DFT results

Within r2SCAN+D3(BJ), neutral Vac(Pt) in NbRh2Pt [P4/mmm] (32-atom cell, from the pure elements) is found to have a defect formation energy of 3.16 eV.
Within DFT-r2SCAN, Ni substituting for Rh in YRhAl4Ge2 [R-3m] (1 in 4) is found to have a density of states within about 0.4 eV of the Fermi level of 0.238 states/eV per atom.
Within DFT-HSE06, a (110) slab of Rb2VF2Cl4 [C2/m] (5.6 Å film) is found to have a computed band gap of 3.11 eV.
Within DFT-r2SCAN, Zn substituting for In in Ca3Pt8In [R3m] (1 in 4) is found to have a lattice constant a of 5.386 Å, a lattice constant c of 26.36 Å, a mean distance from the doped site to its 16 nearest neighbours of 3.163 Å and a change in volume per atom of -0.325 %.
Al substituting for Ga in LaCu2GaGe [P4/nmm] (12.5% Al) was studied in DFT (LDA), where its density of states within about 0.4 eV of the Fermi level equals 0.404 states/eV per atom.
A (10-10) slab of Ag3AuSe2 [R32] (6.3 Å film) was studied in DFT (LDA), where its ionization energy equals 5.86 eV.
TiVCl6 [C2/m] was studied in rVV10, where its largest spin moment on one atom equals 2.087 μB.
Within HISS, a (110) slab of YbPb [P4/mmm] (5.0 Å film) (remark: doubtful: it includes the strain energy of another functional's geometry) is found to have a surface energy of 0.49 J/m2.
A (001) slab of Co4AgSe8 [F-43m] (14.9 Å film) was studied in PET-OMat-S (machine-learned potential), where its surface energy equals 0.29 J/m2.
Mg5Pd [P31m] was studied in r2SCAN+rVV10, where its density of states within about 0.4 eV of the Fermi level equals 0.364 states/eV per atom.
Within DFT-HSE06, MgZrGa2 [P4/mmm] is found to have a density of states within about 0.4 eV of the Fermi level of 0.260 states/eV per atom.
Within DFT-PBEsol, ordered Ta0.5Nb1.5CoSi2 [C2] (remark: doubtful: it relaxed to a cell whose proportions differ from the given one's by over 8%) is found to have an energy of formation of -0.76 eV/atom.
Within TASK, Li2TaO3 [C2/m] is found to have a mean electron mass of 1.90 m_e.
Li substituting for Mg (4-fold site) in Mg9Si5 [P63/m] (1 in 18) was studied in optPBE-vdW (remark: doubtful: it includes the strain energy of another functional's geometry), where its substitution energy equals -0.07 eV.
Within DFT-r2SCAN, Hg substituting for Al (site 1 of 2) in In3AlN4 [Pm] (1 in 4) is found to have a net spin moment of the cell of 0.997 μB and a largest spin moment on one atom of 0.365 μB.
Within v2-sregTM, Ti2MoNi [P4/mmm] is found to have a density of states within about 0.2 eV of the Fermi level of 0.927 states/eV per atom.
A (010) slab of CoPt3Ni2 [Cmmm] (5.7 Å film) was studied in PBEsol+SOC, where its surface energy equals 2.54 J/m2.
Within DFT-HSE06, a sheet of HfSnPtS6 is found to have a computed widest gap near the Fermi level of 2.507 eV and a computed gap between filled and empty levels of 2.507 eV.
A (11-20) slab of ordered In0.75Al0.25Sb [P3m1] (9.1 Å film) was studied in DFT-r2SCAN, where its surface energy equals 0.39 J/m2.
NbCr5RuPd [Pmm2] was studied in PET-OMat-S (machine-learned potential), where its bulk modulus equals 167 GPa.
Within HISS, a sheet of ZrSn3S7Se [Pm] (2 layers) is found to have a computed smallest direct gap of 2.026 eV and a hole mass (harmonic mean over directions) of 0.334 m_e.
Within DFT-HSE06, a (11-20) slab of CsFeGaF6 [P312] (5.4 Å film) is found to have a net moment of 0.44 μB/atom.
Within MS1, GeSiC [P1] (remark: doubtful) is found to have a density of states within about 0.4 eV of the Fermi level of 0.116 states/eV per atom.
Within DFT-PBEsol, a (100) slab of BaCuSi [P4/nmm] (8.3 Å film) (remark: doubtful) is found to have a density of states within about 0.2 eV of the Fermi level of 0.413 states/eV per atom.
The (001) surface of TaRh2 [I41/amd] (12.0 Å film) was studied in DFT-r2SCAN, where its mean distance to the nearest neighbour equals 2.679 Å, its distance between the film's outermost nuclei equals 9.909 Å and its shortest distance between two atoms equals 2.645 Å.
Within DFT-r2SCAN, CoNiCu6 [P3m1] is found to have a density of states within about 0.2 eV of the Fermi level of 0.475 states/eV per atom, a spin polarisation near the Fermi level of -29.65 % and a largest spin moment on one atom of 1.936 μB.
Within r2SCAN+rVV10, PdNi3In6 [P3m1] (remark: doubtful: it includes the strain energy of another functional's geometry) is found to have an energy of formation of -0.30 eV/atom.
SnSi6 [R3m] was studied in DFT (LDA), where its computed gap between filled and empty levels equals 0.018 eV.
A film with its surfaces parallel to the (100) planes of ZrTiAs (about 8 Å thick, with Sc for the outermost Ti) was studied in DFT-PBEsol, where its density of states within about 0.2 eV of the Fermi level equals 1.006 states/eV per atom, its spin polarisation near the Fermi level equals 6.28 % and its largest spin moment on one atom equals 0.171 μB.
A (110) slab of FeBiO4 [I41md] (7.3 Å film) was studied in DFT-PBEsol, where its ionization energy equals 5.64 eV.
Y2Pd3Pt3Si [P1] was studied in PET-MAD-S 1.6 (machine-learned potential), where its energy of formation equals -1.06 eV/atom.
Within DFT-r2SCAN, PtGaSi [F-43m] is found to have a lattice constant a of 5.845 Å.